{"formula": "HfN", "sg": "Fm-3m", "case": "dissolved In, rich limits set by the pure elements or spontaneous vacancies, ignoring other compounds", "xc": "optB86b-vdW on r²SCAN geometries", "remark": "the same calculation in r2SCAN missed its lab check", "Q (V_Hf mechanism, equilibrium, Hf-rich, from the most stable site) [eV]": 6.10, "activation energy for N-vacancy-mediated diffusion at equilibrium under Hf-rich conditions, referenced to the most stable site [eV]": 5.47, "activation energy for Hf-vacancy-mediated diffusion at equilibrium under N-rich conditions, referenced to the most stable site [eV]": 4.44, "Q (V_N mechanism, equilibrium, N-rich, from the most stable site) [eV]": 10.45}
{"formula": "a-GaZnO (Ga:Zn = 5:1)", "case": "O atom (bonded to 2 Ga and 1 Zn; 3.34 Å from the defect) at interstitial H (charge -1; as H on metal; nearest metals Ga at 1.6 Å, Zn at 2.0 Å, Ga at 3.1 Å, Zn at 3.1 Å and Zn at 3.2 Å)", "xc": "DFT-r2SCAN", "remark": "such values missed their lab check; a learned potential made the glass; usually not the lowest form at this charge; includes a lasting rearrangement of the glass", "¹⁷O quadrupole coupling constant (C_Q) [MHz]": 4.89, "quadrupole asymmetry parameter η": 0.78}
{"formula": "Al8SbAs7", "sg": "F-43m", "case": "Bi_Sb, chemically ordered alloy", "xc": "DFT-HSE06", "d_NN(Bi–Al) at q = 0 [angstrom]": 2.63, "Bi dopant offset from the lattice site at q = 0 [angstrom]": 0.01}
{"formula": "Ti3SiC2", "sg": "P63/mmc", "case": "Ge_C", "xc": "DFT-r2SCAN", "remark": "not checked against measurements", "dissolution energy of Ge with bulk Ge and diamond as reference states [eV]": 4.00}